Calculated properties

compound  symmetry  system  functional  remark  planar fault energy [mJ/m²]
SiC  F-43m  antiphase boundary on (112), after sliding sideways from the ideal structure, mean of two inequivalent boundaries  PBEsol on r2SCAN geometries  not checked against measurements; the two boundaries charge each other, so it depends on their spacing  2460